Within r2SCAN + T-matrix and Boltzmann transport, O in an interstitial position in indium(III) nitride (InN) (charge +1, 1 unpaired electron, no free-carrier scattering, 1e20 defects/cm³, averaged over directions) (remark: this method missed its lab check on dopants that give free carriers; the defect's scattering is probably a little low; leaves out scattering by the defect's spin or reorientation; rough, as an atom is too loosely held to be harmonic) is found to have a lattice thermal conductivity κL at 200 K of 76.6 W m-1 K-1, a lattice thermal conductivity κL at 400 K of 43.8 W m-1 K-1 and a lattice thermal conductivity κL at 600 K of 31.0 W m-1 K-1.
Cr at the In position in indium(III) phosphide (InP) (neutral, 3 unpaired electrons, 1e20 defects/cm³) was studied in PBEsol (partly with r2SCAN force constants) + T-matrix and Boltzmann transport (remark: the same calculation in r2SCAN missed its lab check; leaves out scattering by the defect's spin or reorientation; rough, as its electronic state depends on the k-points; sensitive to a small gap between the defect's levels), where its lattice thermal conductivity κL at 200 K equals 14.1 W m-1 K-1, its lattice thermal conductivity κL at 400 K equals 9.49 W m-1 K-1 and its lattice thermal conductivity κL at 600 K equals 7.12 W m-1 K-1.
Within HSE06 (partly with r2SCAN force constants) + T-matrix and Boltzmann transport, N in an interstitial position in 4H-silicon carbide (4H polytype, charge -1, no free-carrier scattering, 1e20 defects/cm³, averaged over directions) (remark: the same calculation in r2SCAN missed its lab check on dopants that give free carriers; the defect's scattering is probably a little low; from a small supercell, whose images affect the defect strongly) is found to have a lattice thermal conductivity κL at 200 K of 271 W m-1 K-1, a lattice thermal conductivity κL at 400 K of 138 W m-1 K-1 and a lattice thermal conductivity κL at 600 K of 97.3 W m-1 K-1.
Within HSE06 (partly with r2SCAN force constants) + T-matrix and Boltzmann transport, Al in an interstitial position in silicon (Si) (charge +2, 1 unpaired electron, no free-carrier scattering, 1e20 defects/cm³) (remark: the same calculation in r2SCAN missed its lab check on dopants that give free carriers; leaves out scattering by the defect's spin or reorientation) is found to have a lattice thermal conductivity κL at 200 K of 186 W m-1 K-1, a lattice thermal conductivity κL at 400 K of 85.6 W m-1 K-1 and a lattice thermal conductivity κL at 600 K of 57.0 W m-1 K-1.
P at the Te position in zinc telluride (ZnTe) (charge -1, no free-carrier scattering, 1e20 defects/cm³) was studied in PBEsol (partly with r2SCAN force constants) + T-matrix and Boltzmann transport (remark: the same calculation in r2SCAN missed its lab check on dopants that give free carriers; the defect's scattering is probably a little low), where its lattice thermal conductivity κL at 200 K equals 24.6 W m-1 K-1, its lattice thermal conductivity κL at 400 K equals 12.3 W m-1 K-1 and its lattice thermal conductivity κL at 600 K equals 7.58 W m-1 K-1.
Within r2SCAN + T-matrix and Boltzmann transport, Sr at the Ga position in rhombohedral indium gallium zinc oxide (ZnInGaO4) (R3m) (ordered model, charge -1, no free-carrier scattering, 1e20 defects/cm³, averaged over directions) (remark: this method missed its lab check on dopants that give free carriers; the defect's scattering is probably a little low; the real, disordered material conducts heat much less well) is found to have a lattice thermal conductivity κL at 200 K of 28.7 W m-1 K-1, a lattice thermal conductivity κL at 400 K of 13.5 W m-1 K-1 and a lattice thermal conductivity κL at 600 K of 8.89 W m-1 K-1.